4H-SiC (space group P63mc), Mg on Si's site next to Sc on Si's site, 4H polytype, charge -1, spin 1, on the hexagonal site of Si and the quasi-cubic site of Si, about C1 symmetry, nucleus: C with 3 Si at 1.85 to 1.86 Å and 1 Mg at 2.14 Å, 3.3 Å from the atom with the most spin by r2SCAN on HSE06 geometries (remark: the ground state is unsure; in a test radical the isotropic part was over 25% off the all-electron value) → carbon-13 contact hyperfine coupling 36.4 MHz, b(¹³C) (where A∥ = a + 2b) 23.3 MHz
C (space group Fd-3m, no. 227), magnesium-arsenic pair (Mg_C–As_C), charge 0, spin 1/2, about C3v symmetry, nucleus: C with 4 C at 1.49 to 1.55 Å, 4.84 Å from the atom with the most spin, mean of 3 alike by HSE06 → carbon-13 contact hyperfine coupling 5.32 MHz, b(¹³C) (where A∥ = a + 2b) 0.92 MHz, local spin population from Voronoi analysis 0.007 electrons, s-orbital spin population in the atom's PAW sphere 0.001 electrons, atomic p spin population ρp (PAW sphere) 0.002 electrons